{"compound": "Al2 O5 V1", "space_group": "C2/c", "system": "temperature: 300", "method": "r2SCAN+U", "four-phonon scattering fraction for heat-carrying modes at 300 K from the Boltzmann transport equation with r2SCAN+U [%]": 4.0, "thermal-conductivity-weighted median phonon mean free path Λ50 at 300 K (Boltzmann transport, r2SCAN with Hubbard U) [nm]": 44.5}
{"compound": "Dy2 Pb1 Te4(0 0 1)", "space_group": "P2/m", "method": "r²SCAN", "remark": "may be polar", "surface energy γ [J/m^2]": 0.57}